{"formula": "TaTiSi", "sg": "P4/mbm", "xc": "r2SCAN+SOC", "density of states within about 0.4 eV of the Fermi level [states/eV per atom]": 0.576}
{"formula": "Ni₅Pt₄Mn", "sg": "P4/m", "xc": "PBEsol", "bulk modulus [GPa]": 227}
{"formula": "NiPtTi₂Ge₂", "sg": "P4̄m2", "case": "substitutional Si impurity at the Ge site (SiGe), 1 in every 8 substituted", "xc": "GW (G0W0 from r2SCAN)", "computed widest gap near the Fermi level [eV]": 0.813, "computed gap between filled and empty levels [eV]": 0.813}
{"formula": "Cu₄Ag₅", "sg": "Fmm2", "case": "(100)-oriented surface, d_slab = 7.8 Å", "xc": "PBEsol", "surface energy [J/m2]": 1.3}
{"formula": "SnAg₄La", "sg": "F4̄3m", "case": "neutral vacancy on the La sublattice (VLa), simulation box of 24 atoms", "xc": "PBEsol", "density of states within about 0.4 eV of the Fermi level [states/eV per atom]": 0.298}
{"formula": "Cd₄S₃Se", "sg": "Pm", "case": "neutral vacancy on the Cd sublattice (VCd) (site 4 of 4), simulation box of 32 atoms", "xc": "r2SCAN", "computed widest gap near the Fermi level [eV]": 1.575, "computed gap between filled and empty levels [eV]": 0.000}
{"formula": "Pt₃La₂As", "sg": "Fmmm", "case": "substitutional Zn impurity at the As site (ZnAs), 1 in every 6 substituted", "xc": "r2SCAN", "lattice constant a [Å]": 8.014, "lattice constant b [Å]": 8.863, "lattice constant c [Å]": 15.37, "mean distance from the doped site to its 3 nearest neighbours [Å]": 2.484, "change in volume per atom [%]": -0.167}
{"formula": "Sc8AlInBi2N4", "sg": "Imm2", "xc": "BEEF-vdW", "density of states within about 0.4 eV of the Fermi level [states/eV per atom]": 0.496}
{"formula": "Hf12ZrAl3", "sg": "P4/mmm", "case": "neutral C interstitial, 32-atom cell", "xc": "PBEsol", "density of states within about 0.4 eV of the Fermi level [states/eV per atom]": 0.922}
{"formula": "SnPbLi₂S₂Se₂", "sg": "C2", "case": "neutral vacancy on the S sublattice (VS), simulation box of 32 atoms", "xc": "r2SCAN", "mean outward shift of the defect site's first shell of neighbours [Å]": 0.023, "largest shift of a host atom [Å]": 0.523}
{"formula": "Zn₄CoZr", "sg": "Pmma", "case": "neutral Zn-on-Co antisite (ZnCo), simulation box of 24 atoms", "xc": "r2SCAN+rVV10", "density of states within about 0.4 eV of the Fermi level [states/eV per atom]": 0.443}
{"formula": "Sn₂Se₃Te", "sg": "Pm", "case": "atomically thin sheet, 2 ML", "xc": "r2SCAN+D3(BJ)", "remark": "doubtful", "ionization energy [eV]": 5.8}
{"formula": "GaHf₆P₂", "sg": "P6̄2m", "xc": "SevenNet-0 (machine-learned potential)", "elastic constant C44 [GPa]": 52.97, "Poisson's ratio (Hill average)": 0.366, "longitudinal speed of sound in a polycrystal [km/s]": 4.022, "transverse speed of sound in a polycrystal [km/s]": 1.847, "elastic Debye temperature [K]": 233.5}
{"formula": "Al₂Na₂SSe₃", "sg": "C2", "xc": "SCAN+rVV10", "computed widest gap near the Fermi level [eV]": 3.419, "computed gap between filled and empty levels [eV]": 3.419}
{"formula": "Ta₂Zr", "sg": "P6₃/mmc", "case": "(101̄0)-oriented surface, d_slab = 14.4 Å", "xc": "r2SCAN+D3(BJ)", "work function [eV]": 3.9}
{"formula": "CoLaC₂", "sg": "Cc", "case": "(010)-oriented surface, d_slab = 8.1 Å", "xc": "PBEsol", "surface energy [J/m2]": 1.4}